Calculated properties

At the ωB97M-V//r²SCAN+rVV10 level, methoxo(methyl)bis(methylcyclopentadienyl)hafnium adsorbed on a full inhibitor layer of butanal (bound by butanal → C4H8O*; 0.9 per nm²) on amorphous Si3N4 with 4.3 NH2 and 4.3 NH per nm² (1.16 nm² cell) (remark: not checked against measurements; one patch of a glass that a learned potential made; the slab has a lower form) shows an adsorption energy for molecular (undissociated) adsorption, negative if favourable of -1.25 eV. At the rev-vdW-DF2//r²SCAN+rVV10 level, tricarbonyl(2,3-dimethylbutadiene)ruthenium adsorbed on a full inhibitor layer of (dimethylamino)trimethylsilane (bound by SiMe3(NMe2) + H* → SiC3H9* + C2H7N; 0.7 per nm²) on methyl-terminated amorphous SiO$_{2}$ with residual OH (2.8 Si-CH$_{3}$ and 1.4 OH per nm²), a model of SiOCH (surface cell area 1.45 nm²) (remark: not checked against measurements; one patch of a glass that a learned potential made; the slab may have a lower form) shows an adsorption energy for molecular (undissociated) adsorption, negative if favourable of -0.47 eV.